Computed values

| Crystal | Case | Theory | Remark | XPS chemical shift of C 1s relative to carbon bonded to 3 H and N in gaseous cyclopentadienyl tris(dimethylamino)zirconium [eV] |
|---|---|---|---|---|
| (101) surface of α-cristobalite SiO<sub>2</sub> with a single-silanol density of 4.9 nm⁻² | C atom (in C7H12NZr; bonded to 3 H and N; one of 2 alike) of the adsorbed product of the step O-Zr(C5H5)(NMe2)2* → O-ZrH(C5H5)(NMe2)* + MeN=CH2 (earlier: ZrCp(NMe2)3 binds at O-H and loses NMe2 as HNMe2), at a coverage of 0.61/nm² | HSE06 ΔSCF on r2SCAN+rVV10 geometries | not checked against measurements; the product may have lower forms | 0.12 |